DFT results

DFT-HSE06 gives Hg on Sn's site in rutile SnO2 (space group P42/mnm) (charge +1, spin 1/2, about C2h symmetry) a summed spin population Σρ(Hg) of 0.16 electrons, a summed spin population Σρ(O) of 0.85 electrons and a summed spin population Σρ(Sn) of -0.01 electrons.
r2SCAN on HSE06 geometries gives Hg on Ti's site in tetragonal SrTiO3 (space group I4/mcm) (charge -1, spin 1/2, about C1 symmetry) (remark: this charge is never the stable one; some of the distortion may be the host's own) a summed spin population Σρ(Hg) of 0.26 electrons, a summed spin population Σρ(O) of 0.71 electrons, a summed spin population Σρ(Sr) of -0.01 electrons and a summed spin population Σρ(Ti) of 0.05 electrons.